Simulation summary

We ran r2SCAN on V_O–N complex near the a-HfO2/a-InGa3Zn2O8 interface (within non-crystalline InGa3Zn2O8, 6.3 Å from interface no. 1) (remark: one site in one model; not checked against measurements) and found that its binding energy of N relative to a free N atom (positive if bound), charge state +1 before and after binding is 4.30 eV, its binding energy of N relative to a free N atom (positive if bound), charge state 0 before and after binding is 4.34 eV and its energy required to remove the N atom to a free atom, with the Fermi level at the CBM of amorphous InGa3Zn2O8 is 5.07 eV.

We ran HSE06 on an O vacancy with added N near the interface of amorphous SiO2 on amorphous InGaZnO4 (model 2) (1.3 Å into the amorphous InGaZnO4 from interface 2) (remark: one site in one model; a lower structure may be missing; the passivant doesn't stay bonded at the defect; includes a wider rearrangement of the stack; an unsure charge correction; not checked against measurements) and found that its detachment energy of nitrogen as a free atom when the Fermi level lies at the valence band edge of amorphous InGaZnO4 is 5.15 eV.

We ran r2SCAN on V_O–N complex near the a-Al2O3/a-InGaZn4O7 interface (within non-crystalline InGaZn4O7, 2.2 Å from interface no. 1) (remark: one site in one model; a lower structure may be missing; not checked against measurements) and found that its energy gain on capture of a free N atom (positive if bound), Fermi level at the centre of the a-InGaZn4O7 gap is 3.68 eV.

We ran HSE06 on V_O–N complex near the a-Al2O3/a-InGaZnO4 interface (within non-crystalline Al2O3, 5.1 Å from interface no. 2) (remark: one site in one model; includes a wider rearrangement of the stack; a lower structure may be missing; an unsure charge correction; not checked against measurements) and found that its detachment energy of nitrogen as a free atom when the Fermi level lies at the valence band edge of amorphous InGaZnO4 is 5.15 eV and its energy gain on capture of a free N atom (positive if bound), Fermi level at the centre of the a-InGaZnO4 gap is 2.53 eV.